First-principles data

crystal & symmetry & system & functional & remark & DOS within ~0.2 eV of E$_{F}$ [states/eV per atom] \\
\hline
Ni$_{3}$Ge$_{4}$(001) & #12 & 14.0 Å film & DFT-LDA & - & 0.544 \\
Au$_{4}$Cu & #139 & - & rev-vdW-DF2 & - & 0.277 \\
TaVMoC$_{2}$(11$\bar{2}$0) & #160 & 7.6 Å film & r²SCAN & - & 0.667 \\
YRhPdIn(110) & #216 & 9.4 Å film & r²SCAN & - & 0.512 \\
Ti$_{2}$ZnAl(110) & #123 & 7.9 Å film & HSE & - & 0.786 \\
ThBrCl & #11 & - & r2SCAN+D3(BJ) & doubtful & 0.427 \\
Hf$_{6}$ZrTi$_{2}$ & #191 & - & vdW-DF3-opt2 & - & 0.952 \\
Zr$_{4}$CuAs(101) & #124 & 6.2 Å film & N12 & - & 1.332 \\
Pd$_{2}$Ni$_{2}$Zn$_{3}$(10$\bar{1}$1) & #166 & 3.5 Å film & GGA-PBEsol & - & 0.515 \\
Hf2ZrCN2 & Immm & (001) surface, 9.7 Å film & r2SCAN+SOC & - & 0.448 \\
ZrCd(110) & #129 & 8.7 Å film & DFT-LDA & - & 0.882 \\
SrMg$_{4}$(110) & #87 & 5.1 Å film & r2SCAN+SOC & - & 0.569 \\